CoNi2Ga in P4/mmm (-1% biaxial strain in the (001) plane) was studied in SevenNet-l3i5 (machine-learned potential), where its lowest optical phonon at the zone centre (negative if imaginary) equals 143.7 cm⁻¹. Within HSE06, Ge2SiC in No. 166 (pressure: 2 GPa) is found to have a density of states within about 0.2 eV of the Fermi level of 0.111 states/eV per atom. Within r2SCAN, PdMo3 in No. 223 is found to have a volume of 15 Å³/atom. NbLa2LiO6 in No. 14 (under uniaxial strain of -0.5% in the [001] direction) was studied in OFR2, where its theoretical smallest direct gap equals 3.619 eV. Within PBEsol, CrTlF6 in R-3 (on the lattice of MoTlF6) is found to have a net moment of 0.1 μB/atom. NbSbTe in No. 129 (in the unit cell of PuSbTe) was studied in HSE06, where its theoretical band gap equals 0.0 eV. Within HSE12, PtTaSi in No. 62 ((001)-plane biaxial strain: +1.5%, cell clamped out of plane) is found to have a theoretical band gap of 0.0 eV. Within PBEsol+DMFT, HfFeMnGe2 in No. 119 is found to have a largest lasting moment of a d shell in the paramagnet of 2.470 μB and a largest instantaneous moment of a d shell of 2.877 μB.